{"compound": "bilayer of PtSSe (Se-Pt-S from the bottom) on H-MoTe2 in AbA CbA stacking", "system": "stacking notation starts at the bottom, capitals mark anions, common in-plane lattice imposed on the layers", "method": "HSE06-D3(BJ) on r2SCAN+rVV10 geometries", "remark": "not checked against measurements; sensitive to the layer spacing, which this method didn't relax", "energy difference ΔE with respect to the AbA BaC stacking order [meV per unit cell]": 23.65}
{"compound": "initially clean bixbyite In2O3(111) after adsorption of 6.8 HCl/nm²", "system": "removal of one surface atom as H2O(g), surface unit cell of 1.78 nm²", "method": "HSE06//r2SCAN+rVV10", "remark": "not checked against measurements; a rebuilt layer, which a real surface needn't reach; an upper bound", "E_removal (easiest site found, any ligands from the surface) [eV]": 1.22}
{"compound": "Y,P-codoped polar orthorhombic HfO2 (Pca2₁) with 6.25% Y and 6.25% P on the cation sites", "system": "σ = 0, single SQS configuration, Hf28Y2P2O64", "method": "DFT (LDA)", "remark": "not checked against measurements", "Hill bulk modulus, B_H [GPa]": 192, "G_VRH [GPa]": 73}
{"compound": "a free-standing (001) film of 6 cation layers cut from tetragonal (P42/nmc) ZrO2", "system": "indexed on a 3.6 × 3.6 × 5.2 Å cell, with 1 × (O replaced by 2 Cl) on each face per 26 Å² cell", "method": "HSE06 on r2SCAN+rVV10 geometries", "remark": "not checked against measurements; the bare film is only metastable; it may have no barrier to the lower form; only metastable", "formation energy of the Cl-substituted slab from the clean slab and HCl with loss of H2O, per O replaced by 2 Cl (negative if favourable) [eV]": -0.168, "ionisation energy minus that of the adsorbate-free film (taken from the bulk valence band edge, mean of both sides) [eV]": 1.32}
{"compound": "C2H5SH adsorbed on bare Cu(110)", "system": "undissociated, 0.93 molecules/nm²", "method": "r2SCAN+rVV10", "substrate deformation energy E_def,sub [eV]": 0.05, "adsorbate preparation energy [eV]": 0.02, "interaction energy of the deformed adsorbate and surface [eV]": -1.30, "E_ads,nl (nonlocal dispersion part of the adsorption energy) [eV]": -0.34}
{"compound": "Rh(100) with adsorbed cyclo-CH(CH2CH3)CH2CH2CH2CH2", "method": "optB88-vdW//rev-vdW-DF2", "remark": "the same calculation in rev-vdW-DF2 missed its lab check", "adsorption energy E_ads (negative = bound) [eV]": -1.01, "formation energy with CH4(g) and H2(g) as reference states [eV]": 3.64}
{"compound": "SiH3Cl* → SiH2Cl* + H* on F-precovered, Si-terminated tetragonal MoSi2(112) (16.9 F/nm²)", "system": "1.24 nm² surface supercell", "method": "rev-vdW-DF2", "remark": "the layer has a lower arrangement that the search missed; the surface itself rearranges; the layer rearranges into a higher form than its reference, and a lower one may exist; may include a further rebuilding of the surface", "silicon-hydrogen distance in the activated complex (bond being broken) [angstrom]": 2.16, "magnitude of the TS imaginary frequency with the slab atoms held fixed [1/cm]": 650, "net Bader charge on the adsorbate in the activated complex [e]": -0.20, "zero-point energy correction to the forward activation energy [eV]": -0.04}
{"compound": "wurtzite aluminum nitride", "space_group": "P63mc", "system": "Ca_{Al}–C_{N}, most favourable atomic arrangement for each defect charge", "method": "hybrid DFT (HSE06)", "remark": "not checked against measurements", "P_min (q = 0), lowest principal value of the elastic dipole tensor P_ij (P > 0 for expansion) [eV]": 17.2, "intermediate principal elastic dipole component, charge 0 (sign convention: positive = expansive) [eV]": 18.0, "elastic dipole tensor, max. principal value (q = 0, > 0 for expansion) [eV]": 22.3}
{"compound": "a-InGaZnO (In:Ga:Zn = 1:2:1)", "system": "Zn atom (bonded to 3 O; 3.40 Å from the defect) at an O vacancy holding two H (charge 0; as two H on metals; the missing O was bonded to 2 Ga and 1 Zn; nearest metals Zn at 1.7 Å, Ga at 1.9 Å, Ga at 2.1 Å, Ga at 3.1 Å and Zn at 3.3 Å)", "method": "DFT (r2SCAN)", "remark": "such values missed their lab check; a learned potential made the glass", "nuclear quadrupole coupling constant C_Q of ⁶⁷Zn [MHz]": 54.6, "electric field gradient asymmetry parameter": 0.43}
{"compound": "isolated Mg adatom at the A-type step (square microfacet) of Re(0001)", "method": "transition-state theory on PBEsol with r2SCAN+rVV10's prefactor", "remark": "the same calculation in r2SCAN+rVV10 missed its lab check on barriers", "periphery-diffusion hopping rate per path along the foot of the step at 25 °C [s⁻¹]": 1.7e+08, "periphery-diffusion hopping rate per path along the foot of the step at 100 °C [s⁻¹]": 1.4e+09, "periphery-diffusion hopping rate per path along the foot of the step at 250 °C [s⁻¹]": 1.4e+10, "periphery-diffusion hopping rate per path along the foot of the step at 400 °C [s⁻¹]": 5.2e+10}
{"compound": "lone O2 molecule on free-standing monolayer h-BN with a 13-atom three-ring hole centred on one B, each of its 9 rim atoms carrying one H", "method": "r2SCAN+rVV10", "remark": "r2SCAN+rVV10 missed its lab check on the few such cases measured", "physisorption energy (negative if bound) [eV]": -0.140}
{"compound": "hydrogenated a-Si containing 10 atomic percent hydrogen (represented by H12Si108)", "system": "reaction Si-H + H2S → Si-SH + H2 of one molecule with one Si-H bond, min. found across such bonds", "method": "PBE0-D3(BJ) on r2SCAN+rVV10 geometries", "remark": "the same calculation in r2SCAN+rVV10 missed its lab check on reaction energies; a learned potential made the glass; some cells of the glass have a lower form", "reaction energy (relative to the gas-phase molecule and pristine glass, by-product in the gas phase, negative if exothermic) [eV]": -0.76}
{"compound": "oxygen interstitial close to the amorphous HfO2/amorphous InGa3Zn2O8 interface", "system": "1.0 Å into the amorphous InGa3Zn2O8 layer from interface #2, charge-+2 geometry bonded to 1 Hf + 1 In + 2 O, charge--2 geometry bonded to 2 Hf + 1 In", "method": "DFT (r2SCAN)", "remark": "one site in one model; shallow levels aren't counted; the defect moves or rebonds away from this site", "preferred charge state for a Fermi level at the valence band top of amorphous InGa3Zn2O8 [e]": 1, "q at E_F = E_CBM of amorphous InGa3Zn2O8 [e]": -2}
{"compound": "Pd2Si", "space_group": "P-62m", "system": "Cu on Pd's site, the lowest of the inequivalent sites, rich limits set by the pure elements or spontaneous vacancies, ignoring other compounds", "method": "PBEsol on r2SCAN geometries", "remark": "not checked against measurements", "solution energy of Cu under Pd-rich conditions, relative to bulk Cu [eV]": 0.89, "solution energy of Cu under Si-rich conditions, relative to bulk Cu [eV]": -0.25}
{"compound": "amorphous In2O3 with an amorphous HfO2 overlayer", "system": "In atom (bonded to 6 O at 2.09 to 2.21 Å; 3.2 Å from the defect's centre; 2.2 Å into the amorphous In2O3 from the interface) at an In vacancy with added 3 H (charge +2; 3.5 Å into the amorphous In2O3 from the interface) in a stack", "method": "r2SCAN ΔSCF on HSE06 geometries", "remark": "atoms' shifts narrowly missed their lab check; one small model of the interface; includes a wider rearrangement of the stack", "indium 3d binding energy minus its average over the interior of the amorphous In2O3 lacking the defect [eV]": -0.13}
{"compound": "α-germanium", "system": "Co_{Ge} defect, at the measured lattice, charge -1, spin 1, about C3v symmetry, nucleus: Ge with 4 Ge at 2.44 to 2.46 Å, 3.99 Å from the atom with the most spin, mean of 3 alike", "method": "PBEsol on HSE06 geometries", "remark": "a mean over unlike nuclei or directions; sensitive to the k-mesh; the isotropic part lacks core polarization", "a_iso(⁷³Ge) [MHz]": -0.97, "⁷³Ge axial hyperfine parameter b (defined by A∥ = a + 2b) [MHz]": 0.09}